Computed values

According to AM05, the (110) surface of Y3RhPd2InSn2 (Amm2) (5.3 Å film) (remark: doubtful: it includes the strain energy of another functional's geometry) has a surface energy of 1.52 J/m2. At the mBEEF level, BaAg₂Al₂ (#139) (remark: doubtful: it includes the strain energy of another functional's geometry) shows a formation energy of -0.30 eV/atom. At the vdW-DF-C09 level, a (101̄1)-oriented Ag₅Al₂ surface (#166) (7.5 Å thick film) (remark: doubtful: the cells may differ in a second way, such as a distortion that only some of them made, so their differences needn't come from the stated change) shows a density of states within about 0.2 eV of the Fermi level of 0.401 states/eV per atom. At the MS-PBEl level, a (100)-oriented BaIr₄In₆ surface (#121) (10.5 Å thick film) shows a density of states within about 0.2 eV of the Fermi level of 0.678 states/eV per atom. According to HSE06 hybrid DFT, a K-on-Ca substitution in CaCu₂O₃ (#59) (1/8 substitution) has a density of states within about 0.4 eV of the Fermi level of 0.183 states/eV per atom. At the HISS level, the (110) surface of Tl2ReCl2Br4 (C2/m) (23.0 Å film) (remark: not the ground state) shows a theoretical band gap of 3.08 eV. At the r2SCAN meta-GGA level, the (10-10) surface of BaRh2In (P63/mmc) (12.0 Å film) shows a surface energy of 1.22 J/m2. At the sX-LDA level, a (010)-oriented ordered Ga₀.₆Al₀.₄P₀.₈Sb₀.₂ surface (#44) (7.9 Å thick film) shows an electron affinity of 4.27 eV.